Formula; System; Theory; Remark; Result
β-Ga2O3 (C2/m) with Nb on 1.67% of the Ga sites (6.3×10²⁰ cm⁻³); periodic array of neutral dopants, site beside 6 O, at the undoped r2SCAN lattice, site symmetry m, no spin-orbit coupling; r2SCAN; "not checked against measurements; dopant states pin the Fermi level, so the carrier count is an estimate"; "calculated average energy above E_v of the dopant-induced gap band in the majority-spin channel 2.74 eV; calculated lower edge of the majority-spin in-gap impurity band relative to the VBM 2.73 eV; calculated in-gap impurity band (IB) upper edge for majority spin (VBM = 0) 2.74 eV; occupancy of the majority-spin in-gap impurity band 100 %; in-gap IB weight on Nb (majority spin, ↑) 79 %; fraction of the majority-spin in-gap impurity band localized on the nearest neighbors of Nb 9 %"
Cd-substituted 4H-SiC (P63mc, 2.78% of Si atoms replaced, dopant density 1.3×10²¹ cm⁻³); periodic supercell, dopant charge state q = 0, h site next to 4 C, undoped r2SCAN cell parameters, site point group 3m, SOC not included; HSE06 on r²SCAN geometries; "not checked against measurements; another form is close in energy, and other methods may prefer it; the valence band edge is ill-defined"; "calculated average energy above E_v of the dopant-induced gap band in the majority-spin channel 0.19 eV; calculated lower edge of the majority-spin in-gap impurity band relative to the VBM 0.15 eV; calculated in-gap impurity band (IB) upper edge for majority spin (VBM = 0) 0.31 eV; occupancy of the majority-spin in-gap impurity band 100 %; in-gap IB weight on Cd (majority spin, ↑) 14 %; fraction of the majority-spin in-gap impurity band localized on the nearest neighbors of Cd 36 %"
Si3Ge (P-4m2) doped with magnesium to 7.5×10²⁰ cm⁻³ (2.08% of the silicon sites); chemically ordered alloy, neutral supercell dopants, site coordinated by 2 Si + 2 Ge, host r2SCAN lattice constants, mm2 site symmetry, SOC neglected; HSE06 on r²SCAN geometries; "not checked against measurements; its carriers are neither clearly free nor bound; the valence band edge is ill-defined"; "calculated average energy above E_v of the dopant-induced gap band in the majority-spin channel 0.16 eV; calculated lower edge of the majority-spin in-gap impurity band relative to the VBM -0.01 eV; calculated in-gap impurity band (IB) upper edge for majority spin (VBM = 0) 0.29 eV; occupancy of the majority-spin in-gap impurity band 40 %; in-gap IB weight on Mg (majority spin, ↑) 3 %; fraction of the majority-spin in-gap impurity band localized on the nearest neighbors of Mg 30 %"
2H-MoTe2 (space group P63/mmc) with N replacing 2.08% of the Te atoms (5.4×10²⁰ cm⁻³); bulk layered structure, periodically repeated neutral impurities, r2SCAN+rVV10 lattice of the pure host, spin-orbit coupling not included; r²SCAN on r²SCAN+rVV10 geometries; "not checked against measurements; its carriers are neither clearly free nor bound; the valence band edge is ill-defined"; "calculated average energy above E_v of the dopant-induced gap band in the majority-spin channel 0.12 eV; calculated lower edge of the majority-spin in-gap impurity band relative to the VBM 0.03 eV; calculated in-gap impurity band (IB) upper edge for majority spin (VBM = 0) 0.21 eV; occupancy of the majority-spin in-gap impurity band 83 %; in-gap IB weight on N (majority spin, ↑) 7 %; fraction of the majority-spin in-gap impurity band localized on the nearest neighbors of N 14 %"